Simulation summary

Task: estimate the r²SCAN+rVV10 result for La3ZnAlSeS6 (P63).
Answer: D_calc 4.59 g/cm³, E_compound − E_competing phases 23 meV atom⁻¹ and cohesive energy per atom 5.26 eV per atom

Q: What does r2SCAN give for Co4Ni16OsPt19 (121) (#82)?
A: The ΔE_O* (r2SCAN) is -0.36 eV, the ΔE_N* (r2SCAN) is -0.92 eV and the r2SCAN-calculated ΔΔE_ads(N − O) is -0.56 eV.

Q: What does r2SCAN give for ordered TiGe0.25Si1.75 (211) (#24)?
A: The surface energy σ is 1.86 J m-2.

Task: estimate the r2SCAN result for a single copper impurity atom in Ta4WSi3 (#140).
Answer: solution enthalpy ΔH_sol of copper 0.63 eV, solution enthalpy ΔH_sol of Cu at the solid solubility limit 0.77 eV, Cu solute misfit volume ΔV 0.1 Å³ and change in heat of solution ΔH_sol on going from the elemental reference to saturation 0.14 eV